DFT results

| compound | space group | system | method | remark | work function [eV] |
|---|---|---|---|---|---|
| dinickel boride | Fm-3m, cubic | (311) slab, film thickness 8.7 Å | DFT (LDA) | - | 4.89 |
| Co5NiGa6 | Cmmm | (010) surface, 12.0 Å film | WC | - | 4.73 |
| TaNiAl2 | P4/mmm | (110) surface, 4.0 Å film | HSE03+SOC | - | 4.37 |
| Hf5Pd3 | P4/mmm | (110) surface, 4.6 Å film | MVS | - | 3.96 |
| Zr₂Hf₃S₉Te | - | nitrogen dopant on a sulfur site (site 3 of 9) in a sheet, substitution level 1/18 | DFT-r2SCAN | doubtful | 6.37 |
| Fe2IrRh6 | C2/m | (100) surface, 12.4 Å film | optB88-vdW | - | 4.95 |
| PtTaSe₅ | Cmcm, orthorhombic | free-standing 2D crystal, 1 monolayer | MS-B86bl | doubtful | 5.30 |
| AlPt₂Ba₂ | R-3m, rhombohedral | (10-10) slab, film thickness 7.5 Å | DFT (LDA) | - | 3.09 |
| Rh₂Ti | - | slab model of the (010) surface, ca. 12 Å thick, outermost titanium exchanged for hafnium | DFT-r2SCAN | - | 4.73 |
| CaGa4 | I4/mmm | (100) surface, 13.0 Å film | DFT-PBEsol | - | 3.92 |
| HfMoGe | Pnma | (001) surface, 12.4 Å film | r²SCAN+D3(BJ) | - | 4.35 |
| Pd₃W | - | slab model of the (100) surface, approximately 9 Å in thickness, {0001}-oriented in the parent hexagonal frame, gold in place of the outermost palladium | DFT-PBEsol | - | 5.22 |
| Ta4Nb3 | R-3m | (0001) surface, 19.8 Å film | v2-sregTM | - | 4.07 |
| Sn₄Ni₃ | R-3m, rhombohedral | (10-11) slab, film thickness 10.5 Å | BEEF-vdW | - | 4.57 |
| In₂ZnSc | Cmcm, orthorhombic | (001) slab, film thickness 5.0 Å | DFT-HSE06 | - | 3.79 |
| BiAu₄Pd₄ | - | slab model of the (100) surface, slab thickness of about 9 Å, surface indexed in the ordered cell | HISS | - | 4.60 |
| PtGaSi | P4/nmm | (101) surface, 10.1 Å film | DFT (LDA) | - | 4.95 |
| Ac₂SiBr₂ | - | neutral bromine vacancy in a sheet, supercell of 35 atoms | DFT-HSE06 | doubtful | 3.83 |
| Al₂CuPt₃ | P4/mmm, tetragonal | (110) slab, film thickness 6.0 Å | r²SCAN+SOC | - | 4.92 |
| Zr2NbCN2 | P-3m1 | (11-20) surface, 9.6 Å film | optB88-vdW | - | 3.35 |
| Sc₂SbSe | P-6m2, hexagonal | (11-20) slab, film thickness 9.8 Å | r²SCAN+SOC | - | 3.88 |
| TiZr₄N₅ | I4/m, tetragonal | (110) slab, film thickness 15.1 Å | HSE03 | - | 2.18 |
| GdCrO4 | - | (110) film, about 10 Å thick, with Se for the outermost O | DFT-r2SCAN | doubtful | 5.52 |
| NiIr | R-3m, rhombohedral | (10-10) slab, film thickness 6.1 Å | DFT-HSE06 | - | 4.97 |